Calculated properties

formula  symmetry  system  functional  remark  net spin magnetization integrated over the cell [μB]  largest single-site spin moment (m_max) [μB]
LiMgN  Pnma  neutral Li-on-Mg antisite, 24-atom cell  PBEsol  doubtful: the moment doesn't fit the electron count, so bands are partly filled on this k-mesh  0.817  0.105